Q: What does PBEsol+DMFT give for Pd3NiBa2P8 [P-4m2, tetragonal]?
A: The largest lasting moment of a d shell in the paramagnet is 0.055 μB, the largest instantaneous moment of a d shell is 0.979 μB and the mass enhancement of the quasiparticles is 1.054.

Task: estimate the PBEsol+DMFT result for Ni6Co6FeMn [P-6, hexagonal].
Answer: largest lasting moment of a d shell in the paramagnet 3.335 μB and largest instantaneous moment of a d shell 3.547 μB

Q: What does PBEsol+DMFT give for PdHF6 [C2/m, monoclinic]?
A: The largest lasting moment of a d shell in the paramagnet is 0.586 μB and the largest instantaneous moment of a d shell is 1.326 μB.

Task: estimate the PBEsol+DMFT result for a (110) film of TiCo2Si (about 8 Å thick, with Fe for the outermost Co).
Answer: largest lasting moment of a d shell in the paramagnet 0.309 μB, largest instantaneous moment of a d shell 1.746 μB and mass enhancement of the quasiparticles 1.421

Task: estimate the PBEsol+DMFT result for Co7Fe [P-6m2, hexagonal].
Answer: largest lasting moment of a d shell in the paramagnet 1.597 μB, largest instantaneous moment of a d shell 2.322 μB and mass enhancement of the quasiparticles 2.232

Task: estimate the PBEsol+DMFT result for Ru4Y3Sb [C2/m, monoclinic].
Answer: largest lasting moment of a d shell in the paramagnet 0.060 μB, largest instantaneous moment of a d shell 1.443 μB and mass enhancement of the quasiparticles 1.116

Task: estimate the PBEsol+DMFT result for Ta2VMn2Co [Cmcm].
Answer: largest lasting moment of a d shell in the paramagnet 0.483 μB, largest instantaneous moment of a d shell 2.039 μB and mass enhancement of the quasiparticles 1.343

Task: estimate the PBEsol+DMFT result for a neutral Au-on-Ni antisite in AuNiBi2 [P-3m1] (36-atom cell).
Answer: largest lasting moment of a d shell in the paramagnet 0.058 μB and largest instantaneous moment of a d shell 0.954 μB

Q: What does PBEsol+DMFT give for Mn replacing Fe (Mn_Fe) in FeLa2NaO6 [R-3, rhombohedral] (sublattice concentration 1/4)?
A: The largest lasting moment of a d shell in the paramagnet is 2.853 μB and the largest instantaneous moment of a d shell is 3.121 μB.

Q: What does PBEsol+DMFT give for TiVO4 [P21/m]?
A: The largest lasting moment of a d shell in the paramagnet is 0.960 μB and the largest instantaneous moment of a d shell is 1.580 μB.

Q: What does PBEsol+DMFT give for the Rh5Fe4Mg(1 1 0) surface [P4/mmm, tetragonal] (4.2 Å thick layer)?
A: The largest lasting moment of a d shell in the paramagnet is 2.922 μB and the largest instantaneous moment of a d shell is 3.062 μB.

Q: What does PBEsol+DMFT give for the (110) surface of CoNi5 [P4/mmm] (3.5 Å film)?
A: The largest lasting moment of a d shell in the paramagnet is 1.597 μB and the largest instantaneous moment of a d shell is 1.847 μB.